LDA on r2SCAN+rVV10 geometries predicts that the 180° domain wall on the (31-40) plane in wurtzite ZnS (IDB* domain wall, kink-to-kink distance 3½ cells, elementary step carried by the kinks already present) (remark: not checked against measurements) has a σ<sub>DW</sub> of 199.9 mJ/m² and an activation energy per unit area for moving the entire domain wall one step of 72.2 mJ/m².
TASK gives Si_C near the 4H-SiC(11-20)/SiO<sub>2</sub> interface (site coordinated to 4 Si in the 4H-SiC layer, at a distance of 6.8 Å from interface 2) (remark: one site in one model; shallow levels aren't counted) a lowest-formation-energy charge state with the Fermi level at the valence band edge of 4H-SiC of 1 e and a stable charge state at the CBM of 4H-SiC of 0.00 e.
B3LYP-D4/C-PCM with no outer waters gives the [Ta(SO<sub>3</sub>)(OH)<sub>3</sub>(H<sub>2</sub>O)] species in an aqueous medium (distorted octahedral, singlet, ligand bound by 2 O; ligand, in any protonation state: sulfite) a shortest Ta–O(ligand) bond length of 2.052 Å, a longest bond length from Ta to the ligand's O of 2.105 Å, a shortest Ta–O(hydroxide) distance of 1.896 Å, a longest Ta–OH bond length of 1.917 Å and a r(Ta–O<sub>water</sub>) of 2.296 Å.
r2SCAN on r2SCAN+rVV10 geometries gives P-doped 2H-WSe<sub>2</sub> (P63/mmc) with 1.56% of Se sites substituted (5.0×10²⁰ cm⁻³) (layered bulk, neutral dopants in a periodic supercell, undoped r2SCAN+rVV10 lattice parameters, without SOC) (remark: the same calculation in HSE06 missed its lab check) a calculated hole-induced band gap change in the pristine host (jellium model, equal carrier density) of 0.007 eV.
HSE06 on r2SCAN geometries gives a Ga atom (neighbours O at 1.84, 1.85, 1.90 and 2.00 Å; nearest metal In at 3.03 Å; 1.97 Å from the defect) at an O vacancy (charge +1; the missing O was bonded to 1 In and 2 Ga; nearest metals Ga at 2.0 Å, In at 2.1 Å, Ga at 2.6 Å, Ga at 2.9 Å and In at 3.6 Å) in In-Ga-O in the amorphous phase (In:Ga at. ratio 2:1) (remark: not checked against measurements; a learned potential made the glass; the structure isn't a minimum in HSE06; it may ionize in a larger cell; this method's Ga and In couplings were 30 to 70% too small in two measured radicals; the isotropic part lacks core polarization; this form is never the stable one in HSE06) a Ga-69 isotropic HFCC of 562 MHz, a principal ⁶⁹Ga hyperfine coupling constant of smallest magnitude of 540 MHz, an intermediate-magnitude ⁶⁹Ga A-tensor principal component of 545 MHz and a principal value of A(⁶⁹Ga) with the largest magnitude of 600 MHz.
In the lab, NbC (Fm-3m) shows a formation enthalpy of -138.9 kJ/mol (298 K). r2SCAN+rVV10 on rescaled r2SCAN geometries gives NbC (space group Fm-3m) an enthalpy of formation of -0.70 eV atom⁻¹.
LAK with a full core hole on r2SCAN geometries gives an O atom (neighbours Zn at 2.04 Å (which has 4 O), In at 2.15 Å (6 O), In at 2.18 Å (6 O), In at 2.41 Å (6 O)) in In-Zn-O in the amorphous phase (In:Zn at. ratio 1:1) (melt-quench model no. 4, without defects, 1 eV smearing, energy calibration from the experimental ZnO peak position) (remark: such values missed their lab check; a learned potential made the glass) an O K-edge onset energy (σ = 0.25 Mb) of 531.67 eV, a normalized first moment of the O K-edge XAS spectrum over 528–548 eV of 537.85 eV, a position of the 1st of 2 absorption peaks at the O K edge of 534.3 eV and an absorption peak position E<sub>peak</sub> at the O K edge (peak 2 of 2) of 538.8 eV.
HSE06 on r2SCAN geometries predicts that an In atom (bonded to 5 O; to 6 O without the defect; 2.24 Å from the defect) at an O vacancy (charge 0; the missing O was bonded to 3 In and 1 Ga; nearest metals In at 1.8 Å, In at 2.0 Å, In at 2.2 Å, Ga at 2.4 Å and Ga at 3.3 Å) in InGaZnO<sub>4</sub> with an amorphous structure (remark: such values missed their lab check, which had only other elements; a learned potential made the glass) has a ¹¹⁵In NMR quadrupolar coupling parameter C_Q of 111 MHz.
r²SCAN gives Si-site C at the symmetric tilt grain boundary with (112) boundary plane and [1-10] tilt axis in C11b WSi<sub>2</sub> (lowest-energy site, one solute atom per 0.82 nm²) a r<sub>min</sub>(C–Si) measured from the solute of 1.99 Å, a r<sub>min</sub>(C–W) measured from the solute of 2.12 Å and a site volume of the C solute from Voronoi tessellation of 12.5 Å3.
DFT-LDA gives ZrO<sub>2</sub>:(Y,Nb) in the polar Pca2₁ phase, on 3.12% and 3.12% of cation sites respectively (stress-free, Zr<sub>30</sub>YNbO<sub>64</sub> SQS supercell, one configuration) an average clamped static dielectric constant of 24.9, an ε<sub>11</sub>^S (static, a = long axis) of 21.6, an ε<sub>22</sub>^S (static) of 27.2 and an ε<sub>33</sub>^S (static, polar axis c) of 25.9.
RPBE + Boltzmann transport predicts that Ta3AlC2 (space group P63/mmc) (remark: the same calculation in r2SCAN missed its lab check) has a phonon-limited electrical resistivity along a at 373 K of 32.8 uOhm cm, a c-axis phonon-limited resistivity at 373 K of 49.4 uOhm cm and an average electrical resistivity over crystal directions at 373 K, phonon scattering only of 37.0 uOhm cm.
TASK gives oxygen vacancy (V_O) close to the interface between amorphous Al<sub>2</sub>O<sub>3</sub> and amorphous InGaZnO<sub>4</sub> (at a depth of 5.1 Å in amorphous InGaZnO<sub>4</sub> from interface 1, with 2 Ga and 2 Zn nearest neighbors) (remark: one site in one model; includes a wider rearrangement of the stack; not converged with the cell's size; a lower structure may be missing; the same calculation in HSE06 missed its lab check) a spacing of the (q/q−1) and (q+1/q) charge transition levels, U_eff = ε(q/q−1) − ε(q+1/q), at q = +1 of -1.88 eV.